hydrogen-terminated silicon (110) surface with one H atom on each topmost Si, reaction GeH4 → GeH3* + H* (opening one of the surface's Si-Si bonds), supercell area of 1.25 nm² by optB88-vdW//r2SCAN+rVV10 (remark: r2SCAN+rVV10 missed its lab check on barriers) => transition-state energy relative to the adsorbed state 2.50 eV, apparent activation energy relative to the separated reactants 2.29 eV
(101)-oriented α-cristobalite SiO₂ with 4.9 single surface silanol groups per square nanometer, etch step (*CH2)(*O)2SiF + HF(g) + NH3(g) → (*CH2)(*O)SiF2 + *OH + NH3(g) (HF breaking the Si-O back bond, with NH3 as the proton's relay; CH2 in place of one of the site's O neighbours), in-plane cell area of 1.63 nm² by RPBE//r2SCAN+rVV10 (remark: r2SCAN+rVV10 missed its lab check on barriers; a lower adsorbed state, with the proton already passed, may exist) => ΔE‡ relative to the adsorbed reactants 1.46 eV